Relaxed structures from a DFT study of As on In's site at the In core of the 30° Shockley partial in InP (F-43m)

They can include metastable forms and reference structures, such as a clean host or a free molecule. Learned potentials proposed many of the starting structures, and made any amorphous part.

The defect in the perfect supercell (AsIn287P288), relaxed in r2SCAN:
576
Lattice="21.7031 -20.4618 0 21.7031 20.4618 0 0 0 16.707" pbc="T T T"
P 21.703 -17.906 -0.001
In 24.115 -17.053 -0.002
P 16.883 -14.497 -0.001
P 24.117 -14.495 -0.001
In 19.294 -13.644 -0.001
In 26.529 -13.643 -0.001
P 19.294 -11.086 -0.001
P 26.531 -11.086 -0.001
In 14.471 -10.233 -0.001
In 21.706 -10.232 0
In 28.943 -10.237 0.001
P 14.47 -7.675 -0.001
P 21.705 -7.674 0
P 28.897 -7.681 0.015
In 9.646 -6.821 -0.002
In 16.881 -6.822 0
In 24.116 -6.821 0.001
In 31.29 -6.822 0.034
P 9.646 -4.263 -0.001
P 16.88 -4.264 0
P 24.112 -4.263 0.002
P 31.336 -4.254 0.015
P 38.586 -4.255 0.011
In 12.057 -3.41 -0.001
In 19.291 -3.41 0
In 26.522 -3.41 0.005
In 33.742 -3.354 0.034
P 4.822 -0.853 -0.002
P 12.058 -0.851 -0.001
P 19.291 -0.852 -0.002
P 26.525 -0.852 0.002
P 33.754 -0.812 0.014
In 7.234 0.001 -0.001
In 14.469 0.002 -0.002
In 21.702 0.001 -0.001
In 28.935 0.003 0.005
In 36.179 -0.004 0
P 7.235 2.56 -0.001
P 28.937 2.56 0
In 31.349 3.408 -0.001
P 9.646 5.972 -0.001
In 33.762 6.818 -0.001
P 12.05 9.374 0.011
P 15.654 9.418 2.042
P 18.042 12.795 2.042
In 20.499 -17.053 2.088
P 20.5 -14.495 2.088
P 27.732 -14.495 2.088
In 15.677 -13.643 2.087
In 22.911 -13.643 2.088
P 15.677 -11.085 2.087
P 22.912 -11.085 2.088
P 30.141 -11.085 2.092
In 10.854 -10.232 2.087
In 18.088 -10.233 2.088
In 25.324 -10.233 2.089
In 32.548 -10.225 2.102
P 10.853 -7.674 2.087
P 18.088 -7.675 2.088
P 25.31 -7.675 2.096
P 32.546 -7.672 2.105
In 13.264 -6.821 2.088
In 20.499 -6.821 2.089
In 27.715 -6.816 2.111
P 6.028 -4.263 2.086
P 13.264 -4.263 2.088
P 20.497 -4.263 2.089
P 27.724 -4.26 2.097
P 34.962 -4.255 2.105
In 8.44 -3.41 2.087
In 15.675 -3.41 2.088
In 22.908 -3.411 2.091
In 30.133 -3.403 2.102
In 37.37 -3.406 2.102
P 1.203 -0.855 2.086
P 8.44 -0.852 2.087
P 15.675 -0.852 2.087
P 22.909 -0.853 2.088
P 37.379 -0.851 2.091
P 30.138 -0.847 2.096
In 3.615 -0.002 2.087
In 10.852 0.002 2.087
In 18.085 0.003 2.086
In 25.32 0.001 2.091
In 32.545 0.014 2.111
In 39.792 -0.001 2.089
P 3.617 2.556 2.087
P 10.853 2.561 2.086
P 18.085 2.561 2.081
P 25.321 2.558 2.086
P 32.553 2.568 2.094
P 39.791 2.556 2.088
In 6.028 3.409 2.088
In 13.265 3.413 2.085
In 20.498 3.411 2.083
In 27.732 3.412 2.089
In 34.969 3.407 2.088
P 13.265 5.972 2.085
P 20.498 5.968 2.078
P 27.733 5.969 2.085
P 34.969 5.965 2.087
In 8.441 6.818 2.09
In 15.669 6.847 2.064
In 22.909 6.821 2.081
In 30.145 6.819 2.087
P 22.909 9.378 2.077
P 30.145 9.377 2.085
In 18.079 10.236 2.064
In 25.32 10.23 2.082
P 25.318 12.788 2.08
In 20.471 13.637 2.064
In 27.73 13.64 2.084
P 20.494 16.196 2.084
In 22.907 17.048 2.085
In 34.97 -6.823 2.154
P 21.704 -17.905 4.177
In 24.116 -17.053 4.177
P 16.883 -14.495 4.177
P 24.116 -14.495 4.177
In 19.294 -13.643 4.177
In 26.527 -13.643 4.178
P 12.06 -11.085 4.176
P 19.294 -11.085 4.177
P 26.526 -11.085 4.179
In 14.471 -10.232 4.176
In 21.706 -10.232 4.178
In 28.937 -10.231 4.182
P 14.471 -7.674 4.176
P 21.701 -7.675 4.181
P 28.933 -7.673 4.189
In 9.646 -6.822 4.175
In 16.883 -6.821 4.178
In 24.11 -6.821 4.186
In 31.343 -6.821 4.194
P 9.646 -4.263 4.175
P 16.88 -4.264 4.177
P 24.112 -4.263 4.181
P 31.347 -4.261 4.184
P 38.585 -4.263 4.178
In 4.822 -3.412 4.174
In 12.057 -3.41 4.176
In 19.291 -3.41 4.177
In 26.522 -3.408 4.187
In 33.758 -3.405 4.194
P 4.822 -0.854 4.175
P 12.057 -0.852 4.175
P 19.291 -0.852 4.174
P 26.524 -0.851 4.181
P 40.996 -0.854 4.177
P 33.759 -0.848 4.189
In 0.001 -0.001 4.176
In 7.233 -0.001 4.176
In 14.469 0.002 4.175
In 21.703 0 4.176
In 28.934 0.004 4.186
In 36.172 0.001 4.181
P 7.234 2.557 4.176
P 14.469 2.56 4.173
P 21.704 2.557 4.172
P 28.937 2.561 4.179
P 36.173 2.558 4.178
In 9.646 3.409 4.176
In 16.878 3.421 4.165
In 24.115 3.411 4.175
In 31.348 3.415 4.185
In 38.586 3.409 4.177
P 9.646 5.967 4.177
P 16.874 5.981 4.154
P 24.116 5.968 4.17
P 31.35 5.971 4.178
In 12.058 6.819 4.175
In 19.289 6.825 4.162
In 26.527 6.821 4.173
In 33.764 6.819 4.176
P 12.058 9.376 4.178
P 19.285 9.383 4.154
P 26.527 9.378 4.17
In 14.47 10.225 4.165
In 21.699 10.232 4.162
In 28.939 10.229 4.174
P 14.48 12.78 4.214
P 21.689 12.79 4.154
P 28.937 12.787 4.173
In 16.886 13.642 4.164
In 24.104 13.639 4.164
P 24.113 16.197 4.173
In 19.294 17.051 4.175
P 15.679 9.372 6.246
In 18.089 10.229 6.25
P 18.094 12.786 6.245
In 20.499 -17.053 6.265
P 20.499 -14.495 6.266
P 27.733 -14.494 6.266
In 15.677 -13.643 6.266
In 22.911 -13.642 6.266
P 15.677 -11.085 6.265
P 22.911 -11.084 6.267
P 30.147 -11.083 6.267
In 10.853 -10.233 6.264
In 18.089 -10.232 6.266
In 25.322 -10.232 6.269
P 10.852 -7.675 6.263
P 18.088 -7.674 6.267
P 25.322 -7.674 6.272
P 32.556 -7.674 6.273
In 13.264 -6.821 6.264
In 20.5 -6.821 6.271
In 27.733 -6.82 6.281
In 34.967 -6.821 6.296
P 6.028 -4.264 6.262
P 13.263 -4.263 6.264
P 20.497 -4.263 6.267
P 27.732 -4.262 6.272
P 34.968 -4.264 6.273
In 8.439 -3.411 6.264
In 15.674 -3.41 6.264
In 22.907 -3.41 6.269
In 30.144 -3.41 6.274
In 37.381 -3.415 6.271
P 1.207 -0.854 6.264
P 8.439 -0.853 6.264
P 15.674 -0.852 6.263
P 22.908 -0.853 6.266
P 30.143 -0.853 6.271
P 37.379 -0.856 6.266
In 3.618 -0.001 6.264
In 10.851 0 6.264
In 18.084 0.005 6.261
In 25.319 0.001 6.27
In 32.555 -0.001 6.28
In 39.789 -0.002 6.266
P 3.618 2.557 6.265
P 10.852 2.557 6.264
P 18.083 2.563 6.255
P 25.32 2.558 6.264
P 32.556 2.556 6.271
P 39.79 2.556 6.265
In 6.03 3.41 6.265
In 13.263 3.41 6.263
In 20.496 3.412 6.258
In 27.731 3.412 6.268
In 34.968 3.409 6.268
P 13.265 5.967 6.262
P 20.496 5.969 6.251
P 27.732 5.969 6.263
P 34.968 5.967 6.266
In 8.442 6.821 6.266
In 15.678 6.817 6.255
In 22.907 6.822 6.256
In 30.145 6.819 6.268
P 22.907 9.38 6.251
P 30.145 9.377 6.264
In 10.857 10.229 6.271
In 25.319 10.232 6.257
P 25.314 12.789 6.254
In 20.502 13.639 6.254
In 27.727 13.64 6.259
P 20.499 16.197 6.261
In 22.909 17.05 6.263
P 19.289 -0.85 8.35
P 21.701 2.56 8.348
In 16.88 3.412 8.347
P 16.881 5.967 8.345
P 24.113 5.97 8.346
In 19.292 6.819 8.342
In 26.524 6.823 8.35
P 19.298 9.374 8.335
P 26.524 9.38 8.347
In 14.483 10.23 8.34
In 21.705 10.231 8.341
P 21.704 12.788 8.344
P 28.935 12.789 8.348
In 16.886 13.628 8.34
In 24.114 13.64 8.347
P 21.704 -17.906 8.353
In 24.116 -17.052 8.354
P 16.883 -14.496 8.354
P 24.117 -14.494 8.354
In 19.294 -13.643 8.354
In 26.529 -13.641 8.354
P 12.059 -11.087 8.353
P 19.296 -11.084 8.355
P 26.53 -11.083 8.355
In 14.47 -10.233 8.354
In 21.707 -10.231 8.357
In 28.942 -10.23 8.356
P 14.469 -7.675 8.353
P 21.711 -7.673 8.359
P 28.949 -7.673 8.365
In 9.645 -6.822 8.351
In 16.88 -6.822 8.354
In 24.125 -6.821 8.365
In 31.364 -6.824 8.368
P 9.645 -4.263 8.352
P 16.879 -4.264 8.353
P 24.115 -4.263 8.358
P 31.352 -4.265 8.359
P 38.585 -4.271 8.354
In 4.823 -3.411 8.351
In 12.057 -3.41 8.353
In 19.29 -3.408 8.354
In 26.525 -3.411 8.36
In 33.769 -3.424 8.368
P 4.823 -0.853 8.353
P 12.057 -0.852 8.353
P 26.527 -0.853 8.358
P 33.764 -0.864 8.364
P 40.996 -0.856 8.352
In 0 -0.002 8.353
In 7.234 0 8.353
In 14.468 0 8.352
In 21.7 0.002 8.352
In 28.938 0.001 8.359
In 36.173 -0.005 8.355
P 7.235 2.558 8.354
P 14.469 2.557 8.351
P 28.938 2.558 8.356
P 36.174 2.554 8.354
In 9.647 3.411 8.353
In 24.112 3.413 8.35
In 31.353 3.401 8.363
In 38.585 3.408 8.354
P 9.649 5.969 8.353
P 31.352 5.961 8.356
In 12.061 6.825 8.351
In 33.762 6.817 8.355
P 12.066 9.38 8.354
In 28.936 10.231 8.35
P 14.478 12.782 8.362
P 24.116 16.198 8.35
In 19.29 17.046 8.35
In 20.499 -17.053 10.442
P 20.501 -14.495 10.443
P 27.736 -14.493 10.442
In 15.676 -13.646 10.443
In 22.913 -13.641 10.443
P 15.676 -11.088 10.442
P 22.916 -11.083 10.444
P 30.15 -11.083 10.441
In 10.852 -10.232 10.44
In 18.087 -10.233 10.443
In 25.329 -10.23 10.446
P 10.851 -7.675 10.44
P 18.087 -7.675 10.442
P 32.607 -7.672 10.431
In 13.262 -6.822 10.441
In 20.497 -6.821 10.443
P 6.029 -4.263 10.44
P 13.262 -4.264 10.441
P 20.496 -4.262 10.442
P 27.733 -4.265 10.449
P 34.983 -4.313 10.431
In 8.44 -3.41 10.441
In 15.673 -3.411 10.442
In 22.907 -3.409 10.444
In 30.14 -3.408 10.438
In 37.376 -3.418 10.446
P 1.204 -0.854 10.442
P 8.44 -0.852 10.442
P 15.674 -0.853 10.441
P 22.907 -0.852 10.441
P 30.145 -0.853 10.448
P 37.38 -0.86 10.441
In 3.616 0 10.442
In 10.851 0.002 10.442
In 18.085 0.001 10.44
In 25.317 0.002 10.442
In 39.79 -0.005 10.441
P 3.618 2.558 10.442
P 10.852 2.56 10.442
P 18.085 2.558 10.436
P 25.318 2.559 10.439
P 39.791 2.553 10.442
In 6.03 3.411 10.442
In 13.265 3.412 10.439
In 20.496 3.412 10.437
In 27.73 3.412 10.442
In 34.968 3.401 10.445
P 13.268 5.968 10.436
P 20.497 5.969 10.433
P 27.731 5.969 10.438
P 34.968 5.96 10.443
In 8.445 6.822 10.441
In 15.677 6.831 10.434
In 22.907 6.822 10.435
In 30.143 6.82 10.44
P 15.679 9.381 10.428
P 22.909 9.379 10.432
P 30.143 9.378 10.439
In 10.858 10.235 10.446
In 18.086 10.231 10.418
In 25.319 10.232 10.436
P 18.086 12.784 10.428
P 25.321 12.789 10.436
In 20.489 13.636 10.433
In 27.732 13.641 10.438
P 20.5 16.194 10.435
In 22.908 17.049 10.438
P 25.341 -7.672 10.453
In 35.068 -6.893 10.539
In 27.759 -6.823 10.462
In 32.566 -0.025 10.461
P 32.56 2.537 10.451
P 21.704 -17.908 12.53
In 24.115 -17.052 12.531
P 16.881 -14.502 12.531
P 24.121 -14.493 12.531
In 19.292 -13.646 12.531
In 26.533 -13.637 12.531
P 12.058 -11.086 12.529
P 19.294 -11.088 12.531
P 26.541 -11.078 12.534
In 14.47 -10.233 12.53
In 21.705 -10.233 12.531
In 28.955 -10.226 12.531
P 14.469 -7.675 12.53
P 21.704 -7.675 12.531
In 9.645 -6.821 12.529
In 16.88 -6.822 12.53
In 24.115 -6.821 12.531
In 31.413 -6.799 12.497
P 9.646 -4.263 12.529
P 16.88 -4.264 12.53
P 24.113 -4.263 12.532
P 31.336 -4.254 12.539
P 38.591 -4.313 12.507
In 33.761 -3.478 12.497
In 4.823 -3.409 12.528
In 12.057 -3.41 12.53
In 19.29 -3.409 12.53
In 26.523 -3.408 12.532
P 4.824 -0.851 12.529
P 12.057 -0.852 12.53
P 19.29 -0.852 12.529
P 26.523 -0.851 12.531
P 40.99 -0.866 12.529
In 7.235 0.003 12.53
In 14.469 0.001 12.529
In 21.701 0.001 12.529
In 28.934 0.001 12.532
In 36.173 -0.019 12.53
P 36.171 2.54 12.533
P 7.238 2.562 12.53
P 14.47 2.558 12.527
P 21.702 2.558 12.526
P 28.937 2.558 12.53
In 9.649 3.419 12.53
In 16.881 3.413 12.525
In 24.113 3.412 12.528
In 31.349 3.409 12.529
In 38.582 3.4 12.53
P 9.657 5.979 12.529
P 16.882 5.968 12.519
P 24.114 5.969 12.524
P 31.35 5.966 12.528
In 12.07 6.835 12.522
In 19.291 6.826 12.52
In 26.525 6.822 12.527
In 33.762 6.818 12.529
P 12.107 9.389 12.508
P 19.288 9.381 12.516
P 26.526 9.379 12.525
In 21.699 10.23 12.52
In 28.938 10.231 12.527
In 14.496 10.375 12.481
P 21.704 12.788 12.518
P 28.937 12.788 12.528
In 16.754 13.568 12.481
In 24.113 13.641 12.524
P 24.115 16.199 12.527
In 19.284 17.035 12.522
In 21.698 20.457 12.53
P 28.991 -7.666 12.555
P 33.772 -0.906 12.554
P 14.35 12.873 12.746
In 20.491 -17.064 14.617
P 20.496 -14.503 14.618
P 27.749 -14.478 14.618
In 15.676 -13.645 14.618
In 22.908 -13.646 14.618
P 15.676 -11.087 14.618
P 22.911 -11.087 14.619
P 30.187 -11.043 14.62
In 10.853 -10.232 14.617
In 18.088 -10.233 14.618
In 25.323 -10.233 14.618
P 10.852 -7.674 14.617
P 18.087 -7.675 14.619
P 25.323 -7.674 14.617
In 13.264 -6.821 14.618
In 20.498 -6.821 14.619
In 27.732 -6.817 14.616
P 6.029 -4.263 14.617
P 13.263 -4.263 14.618
P 20.496 -4.263 14.619
P 27.727 -4.261 14.622
In 37.41 -3.479 14.598
In 8.44 -3.41 14.617
In 15.674 -3.41 14.618
In 22.907 -3.41 14.62
In 30.134 -3.404 14.636
P 1.207 -0.852 14.617
P 8.441 -0.852 14.618
P 15.674 -0.852 14.617
P 22.908 -0.852 14.618
P 37.355 -0.907 14.619
P 30.139 -0.849 14.622
In 3.619 0.004 14.617
In 10.852 0.002 14.617
In 18.085 0.003 14.617
In 25.318 0.001 14.62
In 32.551 -0.003 14.615
In 39.771 -0.028 14.615
P 39.781 2.536 14.618
P 3.624 2.563 14.618
P 10.853 2.56 14.617
P 18.085 2.56 14.615
P 25.32 2.558 14.616
P 32.556 2.554 14.616
In 6.036 3.421 14.617
In 13.265 3.414 14.615
In 20.497 3.412 14.614
In 27.731 3.412 14.618
In 34.968 3.405 14.617
P 13.266 5.971 14.612
P 20.497 5.969 14.609
P 27.732 5.969 14.615
P 34.968 5.963 14.617
In 8.46 6.847 14.615
In 15.675 6.835 14.6
In 22.908 6.822 14.612
In 30.144 6.82 14.617
P 15.671 9.388 14.559
P 22.909 9.379 14.609
P 30.144 9.377 14.616
In 10.927 10.223 14.598
In 18.081 10.235 14.608
In 25.319 10.231 14.613
P 18.076 12.79 14.559
P 25.318 12.789 14.614
In 20.485 13.637 14.599
In 27.73 13.641 14.616
P 20.497 16.196 14.612
In 22.908 17.051 14.614
P 32.619 -7.632 14.652
P 34.948 -4.338 14.652
As 34.324 -6.366 15.732
In 14.449 10.223 16.626
In 16.881 13.662 16.626
P 12.059 -11.086 16.705
In 4.822 -3.411 16.705
P 40.992 -0.855 16.705
In -0.001 -0.002 16.704
P 14.469 2.56 16.704
P 21.703 2.558 16.702
P 36.176 2.553 16.705
In 9.646 3.413 16.704
In 16.879 3.419 16.701
In 24.114 3.411 16.705
In 38.587 3.407 16.705
P 16.877 5.978 16.692
P 24.115 5.968 16.701
P 31.351 5.966 16.705
In 12.06 6.813 16.702
In 19.291 6.822 16.696
In 26.526 6.821 16.703
P 19.292 9.379 16.692
P 26.527 9.378 16.701
In 21.702 10.231 16.696
In 28.938 10.23 16.704
P 14.409 12.831 16.663
P 21.693 12.789 16.692
P 28.938 12.788 16.704
In 24.107 13.64 16.7
P 24.113 16.198 16.703
In 19.3 17.051 16.701
